{"compound": "near-interface V_S, amorphous HfO₂ on 1L WS₂", "system": "interface 2, 1.5 Å into the single-layer WS₂, bonded to 3 W", "method": "TASK", "remark": "one site in one model; one charge is only metastable; the same calculation in HSE06 missed its lab check", "CTL (-1/-2) referenced to the VBM of single-layer WS₂ [eV]": 2.12}